| compound | symmetry | theory | bulk modulus [GPa] |
|---|---|---|---|
| CoB | No. 166 | r²SCAN | 232 |
| MoOCl3 | P-421m | r²SCAN+U+rVV10 | 17 |
| Co2Cu3 | No. 166 | r²SCAN | 183 |
| Mn2IrPd2Zn | No. 123 | r²SCAN | 163 |
| Ti3Ta3N5 | No. 12 | r²SCAN | 301 |
| Ag2CdSnTe4 | P-42m | r²SCAN | 41 |
| BeNi4Al6SiO16 | No. 122 | r²SCAN | 222 |
| ZnFeOCl3 | No. 59 | r²SCAN+U+rVV10 | 31 |
| VFeAl | No. 74 | r²SCAN | 116 |
| CaBe4CN2 | No. 166 | r²SCAN | 180 |
| Ti4CN3 | Pm-3m | r²SCAN | 290 |
| FeGeSi | No. 129 | r²SCAN | 139 |
| Mn2CoIr | No. 123 | r²SCAN | 168 |
| Ba2Bi2O7 | No. 74 | r²SCAN+rVV10 | 116 |
| Er2Mn3Al | No. 166 | r²SCAN | 66 |
| Mo8O21 | No. 5 | r²SCAN+U | 51 |